Calculated properties

Compound & Space group & System & Method & Remark & Result \\
\hline
NiCu$_{2}$AuSn$_{2}$ & I4mm & - & PET-OMat-S (machine-learned potential) & without LO-TO splitting & highest zone-center phonon frequency 217 cm-1 \\
IrCoNiSi6 & I4mm & +1.5% biaxial strain in the (001) plane & r2SCAN & - & density of states within about 0.2 eV of the Fermi level 0.288 states/eV per atom \\
Pt$_{3}$NiGeSi$_{3}$ & Pm & +1.6% biaxial strain in the (001) plane & PBE & - & theoretical band gap 0.00 eV \\
SnGe$_{2}$O$_{6}$ & C2/c & +1% biaxial strain in the (001) plane, other dimensions held & PBEsol & - & energy relative to the unstrained cell 1.440 meV/atom; mean in-plane stress, positive in tension 1.741 GPa \\
HLuO$_{2}$ & Pmn2$_{1}$ & - & PET-OMAD-S (machine-learned potential) & - & shear modulus (Hill average) 59.59 GPa; Young's modulus (Hill average) 150.4 GPa; Poisson's ratio (Hill average) 0.262; longitudinal speed of sound in a polycrystal 4.817 km/s; transverse speed of sound in a polycrystal 2.737 km/s; elastic Debye temperature 409.2 K \\
FeCoPt$_{2}$ & F$\bar{4}$3m & - & PBE & - & volume 14.2 Å³/atom \\
MnFe5Ni6 & P4/mmm & on the lattice of MnPt5Ni6 & WC & - & net magnetic moment 1.80 μB/atom \\
MgCuO2 & P-6m2 & - & PBEsol & - & volume 10.9 Å³/atom \\